DFT results

At the ωB97M-V/SMD//B3LYP-D4 level, the first intermediate in the aqueous cleavage of the Si-Ge bond of SiH3-GeH3 (a cluster model of SiGe) by F⁻ with NH4⁺ (3 further explicit waters, etchant at 1 mol/L, its parts already together, associative path; at this point: adduct) shows a Wiberg bond index of the Si–Ge bond to the leaving group of 0.77, an intrinsic atomic orbital (IAO) charge on the Si center of 0.72 e, a charge of the departing Ge atom in the intrinsic atomic orbital basis of 0.01 e and a Si–F Wiberg index for the newly created bond of 0.33.
At the harmonic transition-state theory on RPBE//rev-vdW-DF2 level, cleavage of AlCl2I* into AlClI* + Cl* on a D0₂₃ ZrAl3(110) slab terminated by Al shows a log10 of the forward rate constant in s⁻¹ at 200 °C of 11.9, a log10 of the forward rate constant in s⁻¹ at 300 °C of 12.1, a log10 of the forward rate constant in s⁻¹ at 400 °C of 12.2, a log10 k_b (s⁻¹ per site, unit coverages) at 300 °C of 10.4 and a log10 of the probability of reaction per surface impingement from the gas at 300 °C of 0.0.
According to r2SCAN+rVV10, single V atom on bicrystalline freestanding monolayer h-BN, 21.8° tilt boundary, 5-7 ring structure with N-N bonds (remark: not checked against measurements; a trap on the path costs more to leave; from below, a trap on the path costs more to leave) has an activation energy for passing through the sheet from above, starting from the landing site of 0.76 eV and a through-layer migration barrier for an atom landing on the lower face, relative to its landing site of 0.77 eV.
At the r2SCAN level, tungsten-doped cubic SrTiO3 (space group Pm-3m), 3.7% Ti-site substitution, 6.2×10²⁰ cm⁻³ (periodic dopants in the neutral charge state, lattice vectors of the r2SCAN-relaxed undoped host, spin-orbit effects omitted) (remark: the same calculation in HSE06 missed its lab check) shows an optical effective mass of the undoped host in the rigid-band approximation at the same electron concentration of 0.743 m₀ and an unscreened intraband plasma energy ħω_p of the dopant-free host with the Fermi level rigidly shifted to the same electron density of 1.52 eV.
According to LAK with a full core hole on r2SCAN geometries, an O atom (neighbours Ga at 1.80 Å (which has 4 O), Ga at 1.97 Å (5 O), Zn at 2.03 Å (4 O), Zn at 2.49 Å (5 O); 2.17 Å from the defect) at an O vacancy (charge +2; the missing O was bonded to 2 Ga and 2 Zn; nearest metals Ga at 2.1 Å, Zn at 2.2 Å, Zn at 2.5 Å, Ga at 2.6 Å and Ga at 3.4 Å) in amorphous oxide with a metal composition of In:Ga:Zn = 1:2:1 (1 eV broadening, energies calibrated against the measured ZnO peak) (remark: not checked against measurements; a learned potential made the glass) has an O K-edge absorption cross section at the 1st of 3 peaks of 1.01 Mb, an O K-edge absorption cross section at the 2nd of 3 peaks of 0.79 Mb and an O K-edge XAS peak height (absolute cross section, 3rd of 3 peaks) of 0.41 Mb.
According to rev-vdW-DF2, the reaction Ni(tmeda)Cl2* → Ni(tmeda)Cl* + Cl* on Ni/Si-terminated NiSi(010) (axes b < a < c) (tmeda: tetramethylethylenediamine) (remark: this method missed its lab check; the barrier may be too low, as DFT didn't follow the whole path; it probably has a faster way to split) has an E_a from the adsorbed reactant of 0.18 eV and a transition-state energy referenced to the vapour-phase reactant of -2.79 eV.
According to r2SCAN, wurtzite ZnO with Na on 4.17% of the cation sites and Al on 4.17% of the cation sites (stress-free, one quasi-random Zn44Na2Al2O48 cell, uniform polarization reversal through the layered hexagonal structure) (remark: the same calculation in r2SCAN+rVV10 missed its lab check; real films switch at far lower fields) has a theoretical intrinsic coercivity from the steepest slope of the polarization-reversal path, forward of 19.1 MV/cm and a homogeneous-switching coercive field from the path's steepest slope, backward of 19.1 MV/cm.
According to HSE06, a magnesium–fluorine defect pair (MgGa–FN) in wurtzite GaN [No. 186] (charge 0, spin 1/2, about C1 symmetry, nucleus: N with 4 Ga at 1.94 to 1.96 Å, 1.96 Å from the atom with the most spin) (remark: this charge is never the stable one) has an isotropic hyperfine parameter A_iso of ¹⁴N of 26.4 MHz, a ¹⁴N anisotropic hyperfine constant b (A∥ = a + 2b) of 2.86 MHz, a ¹⁴N nuclear quadrupole coupling constant of -0.08 MHz, an atomic spin population (Voronoi partitioning) of 0.064 electrons, a local s-channel spin population (PAW-sphere projection) of 0.009 electrons and an integrated p spin density inside the atomic PAW sphere of 0.037 electrons.
According to r2SCAN, an H atom (neighbours Ga at 1.55 Å (which has 3 O); nearest O at 2.48 and 2.49 Å) at an O vacancy with one H 3.9 Å away (charge 0; as H on metal; the missing O was bonded to 2 Ga and 1 Zn; the metals nearest to the vacant site are Zn at 1.4 Å, Ga at 1.9 Å, Ga at 2.3 Å, Zn at 3.1 Å and Zn at 3.7 Å) in amorphous oxide with a metal composition of In:Ga:Zn = 1:3:2 (remark: a learned potential made the glass; this form is never the stable one in HSE06) has a l = 0 component of the spin population in the atom's PAW augmentation sphere of 0.000 electrons.
At the PBEsol + defect scattering theory level, an added C atom in CoSi2 [No. 225] (kick-out configuration on an Co site) (remark: not checked against measurements; less reliable, as a host atom has left its site; another form may be the real one; probably only metastable against splitting into two defects) shows a residual resistivity per atomic percent in the dilute limit of 20.4 μΩ cm per at.%.
At the HISS level, V_Si near the SiO2/4H-SiC(11-20) interface (site coordinated to 4 C in the 4H-SiC layer, at a distance of 3.8 Å from interface 1) (remark: one site in one model; one charge is only metastable; the same calculation in HSE06 missed its lab check) shows a thermodynamic transition level ε(-3/-4) relative to the 4H-SiC valence band maximum of 3.93 eV.
According to r2SCAN+rVV10, a C atom (in CH3; bonded to 3 H, and to Si of the surface) of reacted AlMeCl2 (split into AlCl3 (with Cl from the slab, with no bond to the surface) and CH3 (on Si)) on Cl/Si(100)-(2×1) (1 ML, one Cl per dimer atom) (at a coverage of 0.85/nm²) (remark: other products may be lower) has a C–H bond length of 1.09 Å, a C(adsorbate)-Si(surface) bond distance of 1.90 Å and a height above the topmost non-hydrogen atom of the adsorbate-free surface of -0.1 Å.
At the r2SCAN level, Mo on Ge's site in rutile GeO2 [P42/mnm] (net spin 1 μB at charge +1 and 2 μB at charge 0) (remark: such values missed their lab check) shows a photoluminescence linewidth at 0 K for recombination of a valence-band hole with the defect in charge state 0 of 0.59 eV.
At the HISS + transition-state theory with a kT/h prefactor level, oxygen vacancy (V_O) close to the interface between amorphous HfO2 and amorphous SiO2 (model 2) (1.2 Å into the amorphous SiO2 from interface 1, total charge 0, reaction: Si-Si + HF → Si-F + H-Si) (remark: one path at one site in one model; an end point may not be fully relaxed; may include a change elsewhere in the stack; the reactants have a lower arrangement; not checked against measurements) shows a log10 of the ZPE-corrected forward rate constant in s⁻¹ at 125 °C of -7.8 and a log10 of the ZPE-corrected forward rate constant in s⁻¹ at 400 °C of 0.9.
According to optB88-vdW on rev-vdW-DF2 geometries, an ordered monolayer of the carboxylic acid C7HF5O2 (R-COOH → RCOO* + ½ H2, R = pentafluorophenyl) on clean Rh(111) (coverage 2.68 molecules nm⁻², 1 per surface cell) (remark: not checked against measurements) has a reaction energy per molecule relative to the uncoated surface and gas-phase molecules (negative = favorable) of -1.41 eV.
At the rev-vdW-DF2//r2SCAN+rVV10 level, the etch step (*Si)3CH + F(g) → (*Si)3C• + HF(g) (F• taking H) on 4H-SiC(000-1) fully terminated with H, one per surface C atom (0.98 nm² supercell) (remark: r2SCAN+rVV10 missed its lab check on barriers; no saddle was found; on the hexagonally stacked one of this polytype's two terraces; semilocal DFT tends to lower or remove radicals' barriers; the barrier from the intact adsorbed state is unknown) shows an effective activation energy E_a,eff (largest uphill climb from any state to a later one, desorption included) of 0.47 eV.
According to rev-vdW-DF2, the reaction ScI3(g) + 5/2 SiH2Cl2(g) → ScSi(s) + 3/2 SiI2(g) + 5 HCl(g) (remark: this method missed its lab check, putting depositions too far uphill) has an electronic contribution to the reaction energy of 5.93 eV, a reaction free energy at 200 °C with each gas at 1 bar of 4.02 eV, a reaction free energy at 300 °C with each gas at 1 bar of 3.65 eV and a reaction free energy at 400 °C with each gas at 1 bar of 3.28 eV.
At the HSE06 on r2SCAN geometries level, a Ga atom (bonded to 5 O at 1.88 to 2.01 Å) in gallium zinc oxide (amorphous, 2 Ga per 1 Zn) (pristine, quenched model 4) (remark: such values missed their lab check; a learned potential made the glass) shows a ⁷¹Ga quadrupole coupling constant (C_Q) of 15.6 MHz.
At the rev-vdW-DF2 level, Rh in place of one Mo atom in the top plane of the Mo(111) surface (remark: this method missed its lab check on pure metals) shows an energy to replace one molybdenum atom with rhodium using the elemental solids as reservoirs of -0.60 eV and a segregation energy relative to the equivalent site 5.2 Å below the surface (negative if this site is favored) of -1.22 eV.
At the r2SCAN+rVV10 level, SiHMe3 adsorbed on hydroxylated wurtzite ZnO(0001), with 5.6 bridging OH per nm² (coverage 0.92 × 10¹⁴ cm⁻², molecular state) (remark: the slab has an unscreened polarization field; at best metastable, as a reacted form is lower in r2SCAN+rVV10) shows a deformation energy of the surface of 0.02 eV, a distortion energy of the adsorbate, E_dist,ads of 0.01 eV, an interaction energy of the deformed adsorbate and surface of -0.60 eV and a nonlocal correlation contribution to the adsorption energy (dispersion) of -0.35 eV.
At the r2SCAN level, an H atom (of a hydroxyl; nearest O at 0.970 and 2.10 Å; its O has Ga at 1.98 Å (which has 5 O), Ga at 2.01 Å (5 O)) at interstitial H (charge -1; as a hydroxyl; nearest metals Ga at 2.4 Å, Ga at 2.5 Å, Ga at 2.8 Å, Ga at 3.0 Å and Ga at 3.0 Å) in amorphous-phase Ga2O3 (remark: such values missed their lab check, which had only other elements; a learned potential made the glass; metals trap two of the electrons; includes a lasting rearrangement of the glass) shows a ²H quadrupole coupling constant C_Q of 0.279 MHz and a quadrupolar asymmetry parameter η_Q of 0.07.
At the HISS level, a hydrogen–vacancy defect pair (H_i–V_O) in HfZrO4 [No. 7] (2Hf+1Zr-coordinated O site (mean 2.11 Å), net spin polarization 0 μB in the +3 charge state and 1 μB in the +2 charge state) (remark: one charge is never the lowest (negative U); the pair isn't bound at some charges; such values missed their lab check) shows a lattice relaxation energy in charge state +3, starting from the relaxed structure of charge state +2 of 1.29 eV, a Huang–Rhys factor on the q = +3 potential energy surface, starting from the q = +2 structure of 43, a ħΩ (charge +3, +3/+2 configuration coordinate) of 26 meV, a lattice relaxation energy in charge state +2, starting from the relaxed structure of charge state +3 of 1.28 eV, a Huang–Rhys factor on the q = +2 potential energy surface, starting from the q = +3 structure of 41 and a ħΩ (charge +2, +3/+2 configuration coordinate) of 26 meV.
At the r2SCAN molecular dynamics level, a recoiling Si atom in SiO2 (α-quartz structure, bonded to 4 O, 180-atom cell at 0 K, kicked along [-0.06 -0.94 1 0.29], 48° from pointing at a bonded neighbour, on a line that passes 1.2 Å from the O atom 1.1 Å ahead, one trajectory after a recoil of 35.7 eV) shows a number of oxygen vacancies remaining of 0.00, a number of silicon vacancies remaining of 1, a number of displaced atoms remaining (interstitial, off-site or antisite) of 7, a number of replacement atoms (excluding antisites) of 0.00 and a final PKA distance d_final from its starting site of 2.7 Å.
According to r2SCAN+rVV10, a free-standing (111) slab of polar orthorhombic (Pca21) ZrO2 with 6 cation layers (P_s ∥ c, OH⁻-covered positive face and H⁺-covered negative face (1 each), 2 Al on Zr and 1 V_O per 46 Å² cell, dopants in the surface cation layer under the OH⁻) (remark: not checked against measurements; includes a lasting rearrangement of the host) has a mean effective coordination number (ECoN) of Al of 4.95, an average bond length around aluminum of 1.883 Å, an average net Bader charge per Al atom of 2.50 e, a shortest Al–Al distance of 2.91 Å, a distance from the O vacancy to the nearest Al atom of 2.48 Å and a mean bond-vector change far from the dopant atoms of 0.01 Å.